First-principles data

According to DFT (PBEsol), FeNi2Ga (I4/mmm) (on the lattice of FePt2Ga) has a mean distance to the nearest neighbour of 2.675 Å and a mean distance from the Ni site to its 12 nearest neighbours of 2.703 Å.
According to r2SCAN meta-GGA, Ti4Rh4AsP3 (P-43m) has an onset of strong absorption (10 per μm) of 2.209 eV, a reflectance at 589 nm of 49.09 %, a refractive index at 589 nm of 5.678, an extinction coefficient at 589 nm of 0.135, a refractive index at 193 nm of 2.597 and an extinction coefficient at 193 nm of 2.266.
According to rVV10, HgInTeI (P3m1) has an elastic constant C13 of 16.16 GPa, an elastic constant C33 of 32.26 GPa, an elastic constant C44 of 11.05 GPa and a Poisson's ratio (Hill average) of 0.303.
At the GFN1-xTB (tight binding) level, AgCu2I4 (P-42m) shows a bulk modulus of 21 GPa.